crystal & symmetry & case & method & remark & result \\
\hline
surface-bound CH2 on (210)-oriented HfSi (silicon termination, axial lengths b < c < a) & - & - & rev-vdW-DF2 & - & net Bader charge on the adsorbate -1.20 e; work function change on adsorption (one adsorbate per 1.07 nm²) -0.19 eV; highest harmonic wavenumber of the adsorbate 2883 cm-1 \\
Al3Ti & I4/mmm, No. 139 & Al randomly substituted for Ti, D0_22 phase, defects on 48% of Ti sites, or 12.0 per 100 total sites & PBEsol & a cell changed shape, which a film might not allow & density 3.10 g/cm³; volume change from the perfect crystal with as many sites (uncertain by 0.5 points or more) 2.2 % \\